When the reaction P-O + CH3OH → P-OCH3 + H-O of one molecule with one P-O bond in B- and P-doped silica glass with B:P:Si = 3:2:14 (simulated as Si28B6P4O75) (at one 1.57 Å bond picked for a low product, with the attacked P bonded to 4 O, and the leaving O to 1 P and 1 Si at an angle of 151° to the bond, at the transition state) is calculated with r2SCAN+rVV10 (remark: the glass is a bond-switching model; the highest of 2 saddles; the H passes by way of another atom; a higher saddle may lie on the way), the imaginary wavenumber with the rest of the glass held still is 942 cm-1, the distance from the attacked P to the leaving O is 1.59 Å, the distance from the attacked P to the molecule's O is 2.04 Å, the distance from the molecule's O to the transferred H is 1.29 Å and the distance from the leaving O to the transferred H is 3.21 Å.
We ran r2SCAN+rVV10 on the reaction B-O + H2 → B-H + H-O of one molecule with one B-O bond in borosilicate glass with a 4:15 molar ratio of boron to silicon (model composition Si30B8O72) (at one 1.37 Å bond picked for a low transition state, with the attacked B bonded to 3 O, and the leaving O to 1 B and 1 Si at an angle of 124° to the bond, at the transition state) (remark: the glass is a bond-switching model) and found that its imaginary wavenumber with the rest of the glass held still is 1258 cm-1, its distance from the attacked B to the leaving O is 1.63 Å, its distance from the attacked B to the molecule's attacking H is 1.37 Å, its distance from the molecule's attacking H to the transferred H is 1.05 Å and its distance from the leaving O to the transferred H is 1.22 Å.
We ran r2SCAN+rVV10 on the reaction Hf-N + HCl → Hf-Cl + H-N of one molecule with one Hf-N bond in amorphous Hf2Si2O5N2 (at one 2.12 Å bond picked for a low transition state, with the attacked Hf bonded to 3 O and 2 N, and the leaving N to 1 Si and 2 Hf at angles of 99° and 135° to the bond, at the transition state) (remark: a learned potential made the glass; the attacked bond doesn't fully break) and found that its imaginary wavenumber with the rest of the glass held still is 476 cm-1, its distance from the attacked Hf to the leaving N is 2.20 Å, its distance from the attacked Hf to the molecule's Cl is 2.92 Å, its distance from the molecule's Cl to the transferred H is 1.46 Å and its distance from the leaving N to the transferred H is 1.50 Å.
When the reaction Si-Si + H2S → Si-SH + H-Si of one molecule with one Si-Si bond in amorphous SiC:H with a hydrogen content of 42 at.% (simulation cell Si40C44H60) (at one 2.39 Å bond picked as typical, with the attacked Si bonded to 1 H, 2 C and 1 Si, and the leaving Si to 2 C and 2 Si at angles of 95°, 115° and 130° to the bond, at the transition state) is calculated with r2SCAN+rVV10 (remark: the glass is a bond-switching model; other bonds change too), the imaginary wavenumber with the rest of the glass held still is 745 cm-1, the distance from the attacked Si to the leaving Si is 2.65 Å, the distance from the attacked Si to the molecule's S is 2.91 Å, the distance from the molecule's S to the transferred H is 2.07 Å and the distance from the leaving Si to the transferred H is 1.86 Å.